Calculated properties

MACE-MPA-0 (machine-learned potential) gives TiWSi₄ (Amm2) (remark: doubtful: it relaxed to a cell whose proportions differ from the given one's by over 8%; without LO-TO splitting) a maximum zone-center phonon frequency (no LO-TO splitting) of 414 cm⁻¹.

PET-OMat-S (machine-learned potential) gives YbGeP₂ (P3m1) (remark: doubtful: the cells may differ in a second way, such as a distortion that only some of them made, so their differences needn't come from the stated change; without LO-TO splitting) a maximum zone-center phonon frequency (no LO-TO splitting) of 326 cm⁻¹.

DFT-PBEsol gives SnPb₂Si₃Ge₆ (P31m) ((0001) biaxial strain, ε = -2.4%) (remark: without LO-TO splitting) a maximum zone-center phonon frequency (no LO-TO splitting) of 361 cm⁻¹.

MEAM (force field) predicts that NiAl₇ (I4/mmm) ((001) biaxial strain, ε = +2.4%) (remark: without LO-TO splitting) has a maximum zone-center phonon frequency (no LO-TO splitting) of 380 cm⁻¹.

PET-MAD-S 1.6 (machine-learned potential) gives K3ScF2Cl4 (I4/mmm) (remark: without LO-TO splitting) a maximum zone-center phonon frequency (no LO-TO splitting) of 487 cm⁻¹.

DFT (r2SCAN) predicts that SrAuAs (P6₃/mmc) ((101̄0) biaxial strain, ε = -1.5%) (remark: without LO-TO splitting) has a maximum zone-center phonon frequency (no LO-TO splitting) of 167 cm⁻¹.

DFT-PBE gives CaAu₂In (Fm3̄m) (remark: without LO-TO splitting) a maximum zone-center phonon frequency (no LO-TO splitting) of 184 cm⁻¹.

MACE-MPA-0+D3(BJ) (machine-learned potential) predicts that BiSbTe2 (P3m1) (-1.2% biaxial strain in the (0001) plane) (remark: without LO-TO splitting) has a maximum zone-center phonon frequency (no LO-TO splitting) of 171 cm⁻¹.